With harmonic transition-state theory on RPBE//rev-vdW-DF2, we obtain for the reaction IrO(EtCp)* → IrO* + (EtCp)* on Ir(100) a log10 k_b (s⁻¹ per site, unit coverages) at 300 °C of -3.0.
Calculations on O₂* → 2 O* on Cp-precovered Rh(211) (1.7 Cp/nm²) (1.78 nm² cell) with harmonic transition-state theory on r2SCAN+rVV10//rev-vdW-DF2 (remark: the same calculation in rev-vdW-DF2 missed its lab check on clean surfaces' barriers; the search may have missed a lower arrangement of the layer; the slab's lower magnetic state isn't used) yield a log10 k_b (s⁻¹ per site, unit coverages) at 300 °C of -11.9.
Calculations on the reaction Hf(CH3OH)(MeCp)2N* → Hf(MeCp)2N* + CH3OH* on Hf/N-terminated HfN(100) with harmonic transition-state theory on rev-vdW-DF2 (remark: this method missed its lab check on barriers; an adsorbate's ring lies on the surface, and has nearly left its metal) yield a log10 k_b (s⁻¹ per site, unit coverages) at 300 °C of 6.9.
Calculations on the reaction Ru(chd)(CO)3* → Ru(chd)(CO)2* + CO* on Ru/Si-terminated CsCl-type RuSi(110) (chd: 1,3-cyclohexadiene) with harmonic transition-state theory on RPBE//rev-vdW-DF2 yield a log10 k_b (s⁻¹ per site, unit coverages) at 300 °C of -0.4 and a log10 of the reaction probability per incident gas molecule at 300 °C of -10.9.
Calculations on the reaction HfCpCl3* + SiI3* → HfCpCl2* + SiClI3* on Si-terminated HfSi(210) (axes b < c < a) with harmonic transition-state theory on RPBE//rev-vdW-DF2 (remark: an adsorbate has partly split; a pose with a barely broken bond is lower; the barrier may be too low, as DFT didn't follow the whole path) yield a log10 k_b (s⁻¹ per site, unit coverages) at 300 °C of 5.2.
With harmonic transition-state theory on r2SCAN+rVV10//rev-vdW-DF2, we obtain for the splitting of surface-bound HI into surface-bound H and I on (112)-oriented, Si-terminated tetragonal WSi₂ predosed with chlorine to a surface density of 4.8 atoms/nm² (1.24 nm² cell) (remark: the same calculation in rev-vdW-DF2 missed its lab check on clean surfaces' barriers; the surface itself rearranges; the layer rearranges into a higher form than its reference, and a lower one may exist) a log10 k_b (s⁻¹ per site, unit coverages) at 300 °C of 0.7.
Calculations on the reaction SiCl* + H* → HCl* + Si* on Ni-terminated δ-Ni2Si(100) (axes b < a < c) precovered with 15.3 Si per nm² (1.05 nm² cell) with harmonic transition-state theory on optB88-vdW//rev-vdW-DF2 (remark: the same calculation in rev-vdW-DF2 missed its lab check on clean surfaces' barriers; the barrier may be too high, as the path starts above the reactants' lowest state) yield a log10 k_b (s⁻¹ per site, unit coverages) at 300 °C of 8.8.
With harmonic transition-state theory on optB88-vdW//rev-vdW-DF2, we obtain for the reaction SiH3N(CH3)2* → N(CH3)2* + SiH3* on Si-terminated NbSi2(10-12) precovered with 13.7 Si per nm² (1.53 nm² cell) (remark: the same calculation in rev-vdW-DF2 missed its lab check on clean surfaces' barriers; the surface itself rearranges; the layer rearranges into a higher form than its reference, and a lower one may exist; the layer has a lower arrangement that the search missed) a log10 k_b (s⁻¹ per site, unit coverages) at 300 °C of 0.4.
With harmonic transition-state theory on optB88-vdW//rev-vdW-DF2, we obtain for the dissociation of adsorbed RuO₃(OH) into adsorbed RuO₄ and H on Ru(101̄1) (remark: the same calculation in rev-vdW-DF2 missed its lab check on barriers; the barrier may be far too high, as the path may not begin at the reactant's lowest pose) a log10 k_b (s⁻¹ per site, unit coverages) at 300 °C of 0.1.
With harmonic transition-state theory on rev-vdW-DF2, we obtain for the reaction Al(hfac)Cl* → AlCl* + hfac* on Al/Cu-terminated θ-CuAl2(101) (hfac: hexafluoroacetylacetonate) (remark: this method missed its lab check on barriers; the surface itself rearranges; the saddle has no imaginary mode on a rigid slab) a log10 k_b (s⁻¹ per site, unit coverages) at 300 °C of 7.8.
With harmonic transition-state theory on optB88-vdW//rev-vdW-DF2, we obtain for the reaction SiH2Cl2* → SiHCl2* + H* on Si-terminated PtSi(011) (axes b < a < c) precovered with 15.8 Si per nm² (1.58 nm² cell) (remark: the same calculation in rev-vdW-DF2 missed its lab check on clean surfaces' barriers; the surface itself rearranges; the layer rearranges into a higher form than its reference, and a lower one may exist; the layer rearranges into a lower form than its reference; an adsorbed state may be short-lived; the search may have missed a lower arrangement of the layer) a log10 k_b (s⁻¹ per site, unit coverages) at 300 °C of -4.4.
Calculations on the elementary step SiH₃OC(CH₃)(CHC(CH₃)(O))(ads) → SiH₂OC(CH₃)(CHC(CH₃)(O))(ads) + H(ads) on NiSi(010) with Ni/Si termination, indexed with axes b < a < c with harmonic transition-state theory on optB88-vdW//rev-vdW-DF2 (remark: the same calculation in rev-vdW-DF2 missed its lab check on barriers; the barrier may be too low, as DFT didn't follow the whole path) yield a log10 k_b (s⁻¹ per site, unit coverages) at 300 °C of 6.3 and a log10 of the reaction probability per incident gas molecule at 300 °C of 0.0.
Calculations on CHC* decomposition to CH* and C* over Si/Ti-terminated TiSi₂(131) (C54 phase, a < b < c) with harmonic transition-state theory on rev-vdW-DF2 (remark: this method missed its lab check on barriers; the surface itself rearranges) yield a log10 k_b (s⁻¹ per site, unit coverages) at 300 °C of 1.9.
With harmonic transition-state theory on r2SCAN+rVV10//rev-vdW-DF2, we obtain for the elementary step SiH₂I₂* → SiH₂I* + I* on the I-precovered (6.5 per nm²) Si-terminated TaSi₂(101̄2) surface (1.53 nm² cell) (remark: the same calculation in rev-vdW-DF2 missed its lab check on clean surfaces' barriers; the surface itself rearranges; the layer rearranges into a higher form than its reference, and a lower one may exist; the barrier may be far too high, as the path may not begin at the reactant's lowest pose; the search may have missed a lower arrangement of the layer) a log10 k_b (s⁻¹ per site, unit coverages) at 300 °C of 3.9.
Calculations on the reaction SiH4* → SiH3* + H* on Mo(321) precovered with 10.8 F per nm² (1.11 nm² cell) with harmonic transition-state theory on optB88-vdW//rev-vdW-DF2 (remark: the same calculation in rev-vdW-DF2 missed its lab check on clean surfaces' barriers; the layer rearranges into a higher form than its reference, and a lower one may exist; the saddle has no imaginary mode on a rigid slab) yield a log10 k_b (s⁻¹ per site, unit coverages) at 300 °C of 8.6.
Calculations on the formation of SiH₃SiH₂* and H* from Si₂H₆* on the Co/Si-terminated CoSi(100) slab with CH₂CHCH₂ preadsorbed at a surface density of 3.4 nm⁻² (1.17 nm² cell) with harmonic transition-state theory on r2SCAN+rVV10//rev-vdW-DF2 (remark: the same calculation in rev-vdW-DF2 missed its lab check on clean surfaces' barriers; the layer rearranges into a higher form than its reference, and a lower one may exist; the slab's lower magnetic state isn't used) yield a log10 k_b (s⁻¹ per site, unit coverages) at 300 °C of 12.8 and a log10 of the unblocked reaction probability per gas-surface encounter at 300 °C (no blocking by the layer) of 0.0.
Calculations on the reaction Si3H8* → SiH3SiHSiH3* + H* on Si-terminated CoSi2(111) precovered with 2.7 Me-amd per nm² (1.49 nm² cell, Me-amd: N,N'-dimethylacetamidinate) with harmonic transition-state theory on rev-vdW-DF2 (remark: this method missed its lab check on clean surfaces' barriers; the layer rearranges into a lower form than its reference; the layer has a lower arrangement that the search missed; the surface itself rearranges; the layer rearranges into a higher form than its reference, and a lower one may exist) yield a log10 k_b (s⁻¹ per site, unit coverages) at 300 °C of 5.7.
Calculations on the surface reaction Al(CH₃CH(CH₂)CH₃)3(ads) + RuF₅(ads) → Al(CH₃CH(CH₂)CH₃)3F(ads) + RuF₄(ads) on Al/Ru-terminated RuAl(110) with harmonic transition-state theory on r2SCAN+rVV10//rev-vdW-DF2 (remark: the same calculation in rev-vdW-DF2 missed its lab check on barriers; the energy of spin polarization is rev-vdW-DF2's; close to its periodic image, so may depend on the cell's size; the slab's lower magnetic state isn't used; further bonds break past the saddle) yield a log10 k_b (s⁻¹ per site, unit coverages) at 300 °C of 3.0.